According to detailed balance with unit sticking on rev-vdW-DF2, HCl adsorbate on Mo5Si3(110), Si-terminated (remark: this method missed its lab check on binding energies) has a log10 of the rate constant for desorption in s⁻¹ at 200 °C of 11.7, a log10 of the rate constant for desorption in s⁻¹ at 300 °C of 12.0 and a log10 of the rate constant for desorption in s⁻¹ at 400 °C of 12.2.
According to detailed balance with unit sticking on RPBE//rev-vdW-DF2, TaF5 adsorbed on Al-terminated Al3Ta(110) (remark: the same calculation in rev-vdW-DF2 missed its lab check on binding energies) has a log10 of the rate constant for desorption in s⁻¹ at 200 °C of 9.5, a log10 of the rate constant for desorption in s⁻¹ at 300 °C of 11.0 and a log10 of the rate constant for desorption in s⁻¹ at 400 °C of 12.0.
At the detailed balance with unit sticking on optB88-vdW//rev-vdW-DF2 level, CH3I adsorbed on Si-terminated IrSi(011) (axes b < a < c) (remark: the same calculation in rev-vdW-DF2 missed its lab check on binding energies) shows a log10 of the rate constant for desorption in s⁻¹ at 200 °C of 8.7, a log10 of the rate constant for desorption in s⁻¹ at 300 °C of 9.8 and a log10 of the rate constant for desorption in s⁻¹ at 400 °C of 10.5.
At the detailed balance with unit sticking on r²SCAN+rVV10//rev-vdW-DF2 level, AlBr3 on the (111) surface of molybdenum (remark: the same calculation in rev-vdW-DF2 missed its lab check on binding energies; some starts fell apart, so it may be short-lived) shows a log10 of the rate constant for desorption in s⁻¹ at 200 °C of -31.6, a log10 of the rate constant for desorption in s⁻¹ at 300 °C of -23.2 and a log10 of the rate constant for desorption in s⁻¹ at 400 °C of -17.3.
At the detailed balance with unit sticking on optB88-vdW//rev-vdW-DF2 level, HF adsorbed on Si/Ti-terminated Ti5Si3(0001) (remark: the same calculation in rev-vdW-DF2 missed its lab check on binding energies; the program warned about an electronic state) shows a log10 of the rate constant for desorption in s⁻¹ at 200 °C of 9.1, a log10 of the rate constant for desorption in s⁻¹ at 300 °C of 10.0 and a log10 of the rate constant for desorption in s⁻¹ at 400 °C of 10.7.
At the detailed balance with unit sticking on r²SCAN+rVV10//rev-vdW-DF2 level, AlF3 on the mixed aluminum/iridium-terminated IrAl (110) surface (remark: the same calculation in rev-vdW-DF2 missed its lab check on binding energies) shows a log10 of the rate constant for desorption in s⁻¹ at 200 °C of -8.6, a log10 of the rate constant for desorption in s⁻¹ at 300 °C of -4.2 and a log10 of the rate constant for desorption in s⁻¹ at 400 °C of -1.1.
At the detailed balance with unit sticking on r²SCAN+rVV10//rev-vdW-DF2 level, BH2F adsorbed on Rh(111) (remark: the same calculation in rev-vdW-DF2 missed its lab check on binding energies; some starts fell apart, so it may be short-lived; the slab's lower magnetic state isn't used) shows a log10 of the rate constant for desorption in s⁻¹ at 200 °C of 12.5, a log10 of the rate constant for desorption in s⁻¹ at 300 °C of 12.5 and a log10 of the rate constant for desorption in s⁻¹ at 400 °C of 12.5.
According to detailed balance with unit sticking on RPBE//rev-vdW-DF2, CH3CHCHC(CH3)O adsorbed on Al-terminated RuAl(100) (remark: the same calculation in rev-vdW-DF2 missed its lab check on binding energies) has a log10 of the rate constant for desorption in s⁻¹ at 200 °C of 2.4, a log10 of the rate constant for desorption in s⁻¹ at 300 °C of 5.3 and a log10 of the rate constant for desorption in s⁻¹ at 400 °C of 7.3.
According to detailed balance with unit sticking on RPBE//rev-vdW-DF2, CH3CH2NHCH3 on the mixed nickel/silicon-terminated NiSi (111) surface (remark: the same calculation in rev-vdW-DF2 missed its lab check on binding energies) has a log10 of the rate constant for desorption in s⁻¹ at 200 °C of 11.3, a log10 of the rate constant for desorption in s⁻¹ at 300 °C of 12.3 and a log10 of the rate constant for desorption in s⁻¹ at 400 °C of 12.9.
At the detailed balance with unit sticking on RPBE//rev-vdW-DF2 level, CH3CCH on N-terminated ε-TaN(10-11) (remark: the same calculation in rev-vdW-DF2 missed its lab check on binding energies) shows a log10 of the rate constant for desorption in s⁻¹ at 200 °C of -7.9, a log10 of the rate constant for desorption in s⁻¹ at 300 °C of -3.4 and a log10 of the rate constant for desorption in s⁻¹ at 400 °C of -0.3.
At the detailed balance with unit sticking on r²SCAN+rVV10//rev-vdW-DF2 level, SiH4 adsorbate on Ru/Si-terminated RuSi(110) in the CsCl structure (remark: the same calculation in rev-vdW-DF2 missed its lab check on binding energies; some starts fell apart, so it may be short-lived) shows a log10 of the rate constant for desorption in s⁻¹ at 200 °C of -2.7, a log10 of the rate constant for desorption in s⁻¹ at 300 °C of 0.5 and a log10 of the rate constant for desorption in s⁻¹ at 400 °C of 2.8.
According to detailed balance with unit sticking on rev-vdW-DF2, MoCl3* on Si-terminated t-MoSi2(112) (remark: this method missed its lab check on binding energies; some starts fell apart, so it may be short-lived) has a log10 of the rate constant for desorption in s⁻¹ at 200 °C of -32.7, a log10 of the rate constant for desorption in s⁻¹ at 300 °C of -23.8 and a log10 of the rate constant for desorption in s⁻¹ at 400 °C of -17.6.
According to detailed balance with unit sticking on RPBE//rev-vdW-DF2, adsorbed HCp on the (100) surface of HfN terminated by both hafnium and nitrogen (remark: the same calculation in rev-vdW-DF2 missed its lab check on binding energies; the program warned about an electronic state) has a log10 of the rate constant for desorption in s⁻¹ at 200 °C of 11.4, a log10 of the rate constant for desorption in s⁻¹ at 300 °C of 12.5 and a log10 of the rate constant for desorption in s⁻¹ at 400 °C of 13.2.
According to detailed balance with unit sticking on optB88-vdW//rev-vdW-DF2, the acetylacetonate species Zn(C2H5)(acac) adsorbed on the (111) face of copper (acac: acetylacetonate) (remark: the same calculation in rev-vdW-DF2 missed its lab check on binding energies) has a log10 of the rate constant for desorption in s⁻¹ at 200 °C of 3.8, a log10 of the rate constant for desorption in s⁻¹ at 300 °C of 6.2 and a log10 of the rate constant for desorption in s⁻¹ at 400 °C of 7.9.
According to detailed balance with unit sticking on optB88-vdW//rev-vdW-DF2, AlH2(CH2CHCH2) on the mixed aluminum/nickel-terminated NiAl (110) surface (remark: the same calculation in rev-vdW-DF2 missed its lab check on binding energies) has a log10 of the rate constant for desorption in s⁻¹ at 200 °C of -3.6, a log10 of the rate constant for desorption in s⁻¹ at 300 °C of 0.0 and a log10 of the rate constant for desorption in s⁻¹ at 400 °C of 2.6.
According to detailed balance with unit sticking on rev-vdW-DF2, HBr adsorbate on Mo3Si(110), Si-terminated (remark: this method missed its lab check on binding energies; some starts fell apart, so it may be short-lived) has a log10 of the rate constant for desorption in s⁻¹ at 200 °C of 11.2, a log10 of the rate constant for desorption in s⁻¹ at 300 °C of 11.7 and a log10 of the rate constant for desorption in s⁻¹ at 400 °C of 12.1.
According to detailed balance with unit sticking on RPBE//rev-vdW-DF2, Ru(0001) with adsorbed cyclo-C(CHCH3)CHCHCHCH (remark: the same calculation in rev-vdW-DF2 missed its lab check on binding energies) has a log10 of the rate constant for desorption in s⁻¹ at 200 °C of 0.5, a log10 of the rate constant for desorption in s⁻¹ at 300 °C of 3.7 and a log10 of the rate constant for desorption in s⁻¹ at 400 °C of 5.9.
According to detailed balance with unit sticking on optB88-vdW//rev-vdW-DF2, SiI3N(CH3)2 adsorbed on Si-terminated C54-TiSi2(111) (remark: the same calculation in rev-vdW-DF2 missed its lab check on binding energies) has a log10 of the rate constant for desorption in s⁻¹ at 200 °C of 8.5, a log10 of the rate constant for desorption in s⁻¹ at 300 °C of 10.2 and a log10 of the rate constant for desorption in s⁻¹ at 400 °C of 11.3.
At the detailed balance with unit sticking on rev-vdW-DF2 level, CF4 on the (0001) surface of cobalt (remark: this method missed its lab check on binding energies) shows a log10 of the rate constant for desorption in s⁻¹ at 200 °C of 13.5, a log10 of the rate constant for desorption in s⁻¹ at 300 °C of 13.6 and a log10 of the rate constant for desorption in s⁻¹ at 400 °C of 13.6.
At the detailed balance with unit sticking on rev-vdW-DF2 level, Al(CH3CH(CH2)CH3)3 adsorbed on Al-terminated θ-CuAl2(001) (remark: this method missed its lab check on binding energies; some starts fell apart, so it may be short-lived) shows a log10 of the rate constant for desorption in s⁻¹ at 200 °C of 5.2, a log10 of the rate constant for desorption in s⁻¹ at 300 °C of 7.5 and a log10 of the rate constant for desorption in s⁻¹ at 400 °C of 9.1.
According to detailed balance with unit sticking on rev-vdW-DF2, adsorbed MoCl4 on β-phase Mo2N(001) with a mixed Mo–N termination (remark: this method missed its lab check on binding energies) has a log10 of the rate constant for desorption in s⁻¹ at 200 °C of -42.9, a log10 of the rate constant for desorption in s⁻¹ at 300 °C of -32.1 and a log10 of the rate constant for desorption in s⁻¹ at 400 °C of -24.6.
At the detailed balance with unit sticking on rev-vdW-DF2 level, SiClI3 adsorbed on the Si-terminated TiSi(210) surface (b < c < a) (remark: this method missed its lab check on binding energies; an adsorbate has partly split; some starts fell apart, so it may be short-lived) shows a log10 of the rate constant for desorption in s⁻¹ at 200 °C of -7.5, a log10 of the rate constant for desorption in s⁻¹ at 300 °C of -3.4 and a log10 of the rate constant for desorption in s⁻¹ at 400 °C of -0.5.
At the detailed balance with unit sticking on rev-vdW-DF2 level, NiCp(NO) adsorbed on Ni(111) (remark: this method missed its lab check on binding energies) shows a log10 of the rate constant for desorption in s⁻¹ at 200 °C of -5.4, a log10 of the rate constant for desorption in s⁻¹ at 300 °C of -1.5 and a log10 of the rate constant for desorption in s⁻¹ at 400 °C of 1.2.
According to detailed balance with unit sticking on optB88-vdW//rev-vdW-DF2, SiCl2F2 adsorbed on Si-terminated tetragonal WSi2(112) (remark: the same calculation in rev-vdW-DF2 missed its lab check on binding energies) has a log10 of the rate constant for desorption in s⁻¹ at 200 °C of 12.2, a log10 of the rate constant for desorption in s⁻¹ at 300 °C of 12.7 and a log10 of the rate constant for desorption in s⁻¹ at 400 °C of 13.1.